Computed values

Ba<sub>2</sub>Zr<sub>7</sub>O<sub>16</sub> [R-3, #148], p-type carriers; r2SCAN+SOC; maximum PF/τ at 900 K 19 ×10¹⁰ W/(m K² s)
LaIrAsF [P4/nmm, #129]; DFT (r2SCAN); modulus of the iridium nuclear quadrupole coupling e²Qq/h 168 MHz; frequency of the uppermost Ir NQR line 84.0 MHz
Ba<sub>3</sub>Rh(CN)<sub>3</sub> [P6<sub>3</sub>/m, #176], for T = 300 K; DFT (r2SCAN); Λ<sub>median</sub> of heat-carrying phonons 25 nm; median phonon lifetime (heat-carrying modes) 12 ps
NiPt<sub>2</sub>Cu<sub>5</sub> [Pbam, #55]; DFT (r2SCAN); V<sub>zz</sub>(Pt) -1.19 ×10²¹ V/m²; (V<sub>xx</sub> − V<sub>yy</sub>)/V<sub>zz</sub> at the Pt site 0.57
Ti<sub>4</sub>FeZn<sub>3</sub> [P4/mmm, #123]; r2SCAN+SOC; MAE per unit volume -0.087 MJ/m³; MAE -0.065 meV per magnetic atom
Hf<sub>4</sub>MnCuP<sub>2</sub> [Pm, #6]; r2SCAN+SOC; Mn orbital moment for magnetization along [1 0 −3] 0.006 Bohr magnetons; m<sub>L</sub>(Mn) with the spin axis along [1 0 0.36] 0.000 Bohr magnetons
Zr<sub>2</sub>CuGe<sub>4</sub> [Cmcm, #63], p-type carriers; r2SCAN+SOC (remark: The undoped crystal's own electrons and holes change the coefficient by 10 μV/K or more up to 10²¹ per cm³ at 300 K, up to 10²¹ at 600 K and up to 10²¹ at 900 K, and the second set's often at heavier doping and lower temperature too. Those values hang on the overlap, and on giving electrons and holes the same relaxation time); Seebeck coefficient α for a doping density of 1e+18/cm³ at 600 K 9 uV/K; Seebeck coefficient α for a doping density of 1e+19/cm³ at 600 K 9 uV/K; Seebeck coefficient α for a doping density of 1e+20/cm³ at 600 K 9 uV/K; Seebeck coefficient α for a doping density of 1e+21/cm³ at 600 K 3 uV/K
SrIrPtGa<sub>2</sub> [P4/nmm, #129]; DFT (r2SCAN); modulus of the iridium nuclear quadrupole coupling e²Qq/h 254 MHz; frequency of the uppermost Ir NQR line 127 MHz; V<sub>zz</sub>(Pt) 17.2 ×10²¹ V/m²; (V<sub>xx</sub> − V<sub>yy</sub>)/V<sub>zz</sub> at the Pt site 0.00
SrZnSi [P6<sub>3</sub>/mmc, #194], electron carriers; HSE06+SOC; Seebeck coefficient α for a doping density of 1e+18/cm³ at 900 K 1 uV/K; Seebeck coefficient α for a doping density of 1e+19/cm³ at 900 K 0 uV/K
TiCoIrAl [F-43m, #216]; r2SCAN+SOC; orbital moment of Co for c-axis magnetisation 0.027 Bohr magnetons; orbital moment of Ir for c-axis magnetisation 0.018 Bohr magnetons; orbital moment per Co atom (M ∥ a) 0.029 Bohr magnetons; orbital moment per Ir atom (M ∥ a) 0.007 Bohr magnetons
CsSi(P<sub>2</sub>O<sub>7</sub>)F [P2<sub>1</sub>, #4]; DFT (r2SCAN); u<sub>rms</sub>(Cs) along a at 298 K 0.133 Å; RMS atomic displacement (Cs, b axis, 298 K) 0.139 Å; rms displacement of Cs along c at 298 K 0.144 Å; u<sub>rms</sub>(Si) along a at 298 K 0.065 Å; RMS atomic displacement (Si, b axis, 298 K) 0.079 Å; rms displacement of Si along c at 298 K 0.091 Å
AlV<sub>3</sub>O<sub>9</sub> [C2/c, #15], point defect Mo<sub>V</sub>, Wyckoff site 8f, x = 0.12, y = 0.1, z = 0.18, optimal growth conditions for forming this defect; r2SCAN with HSE06 band edges; defect formation energy E^f for a mid-gap Fermi level -0.12 eV